Crystal & Symmetry & System & Theory & Result \\
\hline
ordered InSe0.75S0.25 & R3m, #160 & uniaxial strain ε = -1% along [11-20] & MACE-MPA-0+D3(BJ) (machine-learned potential) & strain energy per atom 0.549 meV atom⁻¹; uniaxial stress σ (positive in tension) -0.597 GPa \\
ordered AlP0.75Sb0.25 & Amm2, #38 & uniaxial strain ε = -2.4% along [100] & GFN1-xTB (tight binding) & strain energy per atom 4.038 meV atom⁻¹; uniaxial stress σ (positive in tension) -2.492 GPa \\
MgZn5S2Se4 & Cm, #8 & uniaxial strain ε = -1% along [001] & DFT (r2SCAN) & strain energy per atom 0.728 meV atom⁻¹; uniaxial stress σ (positive in tension) -1.048 GPa \\
InAl2N3 & I-4m2, #119 & (001) biaxial strain, ε∥ = +1%, ε⊥ = 0 & MACE-MPA-0 (machine-learned potential) & strain energy per atom 2.870 meV atom⁻¹; average in-plane stress (tensile positive) 3.707 GPa \\
KNa2ZnH5 & Immm, #71 & -1% (001) biaxial strain & PBEsol+D3 & strain energy per atom 0.955 meV atom⁻¹; average in-plane stress (tensile positive) -0.767 GPa \\
orthorhombic magnesium silicon nitride & - & +2.4% strain along the [100] axis, no transverse cell relaxation & MACE-MPA-0 (machine-learned potential) & strain energy per atom 5.553 meV atom⁻¹; uniaxial stress σ (positive in tension) 6.750 GPa \\
Y2ScInN4 & Cmmm, #65 & uniaxial strain ε = -1% along [010] & DFT (r2SCAN) & strain energy per atom 1.080 meV atom⁻¹; uniaxial stress σ (positive in tension) -2.477 GPa \\
Ti4PtLi & P4/mmm, #123 & -1.6% (110) biaxial strain & PET-OMat-S (machine-learned potential) & strain energy per atom 3.295 meV atom⁻¹; average in-plane stress (tensile positive) -1.956 GPa \\
sodium yttrium oxide & P63/mmc, #194 & uniaxial strain ε = +1% along [11-20] & r²SCAN+SOC & strain energy per atom 0.894 meV atom⁻¹; uniaxial stress σ (positive in tension) 2.036 GPa \\
TeSe2 & C2/m & -4.5% biaxial strain in the (100) plane, other dimensions held & DFT (LDA) & strain energy per atom 34.04 meV atom⁻¹; average in-plane stress (tensile positive) -4.236 GPa \\
ordered AlP0.5Sb0.5 & R3m, #160 & -3% (10-10) biaxial strain & DFT (r2SCAN) & strain energy per atom 20.73 meV atom⁻¹; average in-plane stress (tensile positive) -4.588 GPa \\
Cd3Hg3Se5Te & P3m1 & -1.5% biaxial strain in the (10-10) plane, other dimensions held & PET-OMat-S (machine-learned potential) & strain energy per atom 4.189 meV atom⁻¹; average in-plane stress (tensile positive) -1.490 GPa \\